Computed values

Sc5Sn2Bi (I4/mcm); DFT-r2SCAN; ρλ along the worst axis 35.1 ×10⁻¹⁶ Ω m²; spin polarisation of the current 20 %
MgHf4Pd15 (P4/mmm, tetragonal); DFT-r2SCAN; ρλ along the worst axis 46.7 ×10⁻¹⁶ Ω m²
Sr3BiO6 (R-3, rhombohedral); DFT-r2SCAN; ρλ along the worst axis 101 ×10⁻¹⁶ Ω m²; spin polarisation of the current -100 %
TaWNi6 (Pmm2); DFT-r2SCAN; ρλ along the worst axis 25.9 ×10⁻¹⁶ Ω m²
Pd8InBi2 (Immm, orthorhombic); DFT-r2SCAN; ρλ along the worst axis 22.8 ×10⁻¹⁶ Ω m²
La2Ni3 (Immm, orthorhombic); DFT-r2SCAN; ρλ along the worst axis 34.1 ×10⁻¹⁶ Ω m²
CrCoB (Pnma, orthorhombic); DFT-r2SCAN; ρλ along the worst axis 35.6 ×10⁻¹⁶ Ω m²
CrNi7As2Te2 (I4/mmm, tetragonal); DFT-r2SCAN; ρλ along the worst axis 30.9 ×10⁻¹⁶ Ω m²; spin polarisation of the current -26 %